Computed values

Formula & Space group & System & Theory & Result \\
\hline
MgSb$_2$Se$_4$ & C2/m, no. 12 & 121Sb Mössbauer spectrum & r²SCAN+rVV10 & Sb Mössbauer isomer shift with respect to InSb -6.25 mm/s; Sb Mössbauer quadrupole coupling constant e²qQ 6.66 mm/s; antimony electric field gradient (V$_{zz}$) -15.2 ×10²¹ V/m²; asymmetry parameter η of the Sb EFG tensor 0.04 \\
TlLa2CuS4 & Cmcm & - & r²SCAN+rVV10 & 6s-projected electron count per Tl site in the occupied bands 1.9; normalized first moment of the occupied Tl 6s projected density of states about the VBM -4.47 eV; 6p-projected electron count per Tl site in the occupied bands 0.8; 5d-projected electron count per La site in the occupied bands 1.8; 4f-projected electron count per La site in the occupied bands 0.2; normalized first moment of the occupied La 4f projected density of states about the VBM -1.81 eV \\
Rb$_2$Sr$_2$TeO$_6$ & C2/m, no. 12 & - & r2SCAN meta-GGA & m$_e$* (DOS) 0.49 m₀; effective density of states for electrons at room temperature 8.7e+18 cm⁻³; energy separation to the next conduction band 2.66 eV; hole mass 5.2 m₀; valence-band density-of-states effective mass 5.9 m₀; effective density of states at the valence band edge at room temperature 3.6e+20 cm⁻³ \\
Na$_2$MoF$_6$ & P4$_2$/mnm, no. 136 & - & r²SCAN+U shifted to the HSE06 gap & calculated blueshift of the absorption onset from the bandgap 3.16 eV; energy at which direct absorption first reaches 10 per micrometre 5.66 eV; optical absorption coefficient for vertical transitions at a wavelength of 589 nm 0.00 per μm; ideal solar cell efficiency for a 0.5 μm thick absorber with direct absorption only 0.8 % \\
Ni$_3$PdO & Pm-3m, no. 221 & - & r2SCAN meta-GGA & local magnetic moment on Ni 0.59 μ_B; local magnetic moment on Pd 0.28 μ_B \\
PrTaO$_4$ & P2$_1$/c, no. 14 & - & r2SCAN meta-GGA & 5d-projected electron count per Pr site in the occupied bands 1.1; normalized first moment of the occupied Pr 5d projected density of states about the VBM -2.41 eV; 5d-projected electron count per Ta site in the occupied bands 2.3; normalized first moment of the occupied Ta 5d projected density of states about the VBM -3.41 eV; 2p-projected electron count per O site in the occupied bands 4.9; normalized first moment of the occupied O 2p projected density of states about the VBM -1.89 eV \\
Ca3Ta3WN8 & R-3m & - & r2SCAN meta-GGA & volume 12.5 A^3/atom \\
NaAgZn$_2$Br$_6$ & C2/c, no. 15 & - & r²SCAN+rVV10 & electron effective mass m* 0.31 m₀ \\
K4U3NbO12 & Im-3m & - & r²SCAN+U & U-site μ$_{spin}$ magnitude (incl. SOC) 0.84 μ_B \\
Ag$_2$CdSiTeS$_3$ & Cm, no. 8 & - & r2SCAN meta-GGA & band gap pressure coefficient 37.4 meV/GPa; calculated derivative of the band gap with respect to ln V -1.94 eV; calculated change in the smallest direct energy gap per unit volumetric strain -2.05 eV; inverse volume compressibility 52.0 GPa \\
USc3Na4S8 & R-3m, no. 166 & - & r2SCAN meta-GGA & shortest Sc–S distance 2.62 angstrom; shortest U–S distance 2.74 angstrom; shortest Na–S distance 2.80 angstrom \\
Cs$_2$HF & R-3m, no. 166 & - & r²SCAN+rVV10 & calculated smallest direct gap 3.84 eV \\
CrSeS & P6$_3$mc, no. 186 & - & r²SCAN+rVV10 & bulk/shear modulus ratio 1.71; longitudinal speed of sound 3.84 km s⁻¹; sound velocity v$_T$ (shear mode) 2.20 km s⁻¹; v$_m$ 2.45 km s⁻¹; Debye temperature (Θ$_D$) 275 K; minimum lattice thermal conductivity 0.65 W m⁻¹ K⁻¹ \\
BiSc$_5$Se$_4$ & Immm, no. 71 & - & r2SCAN meta-GGA & calculated E$_{gap}$ 0.00 eV \\
HfZn$_2$Ga & P4/mmm, no. 123 & - & r2SCAN meta-GGA & average Hf Bader charge 1.34 e; average Zn Bader charge -0.36 e; average Ga Bader charge -0.62 e \\
TiO(SO$_4$)·H$_2$O & P2$_1$2$_1$2$_1$, no. 19 & - & r2SCAN meta-GGA & bulk modulus 35 GPa \\